DFT results

Crystal & System & Method & min. W-Cu interatomic distance, d$_{min}$ [angstrom] & Bader charge on the tungsten solute [e] & Segregation-induced normal expansion of the grain boundary, relative to the undecorated boundary [angstrom] \\
\hline
W-decorated Σ11 (332)[1$\bar{1}$0] STGB of FCC Cu & substituting for Cu, 0.83 solute atoms per nm² & r2SCAN & 2.54 & 0.59 & 0.02 \\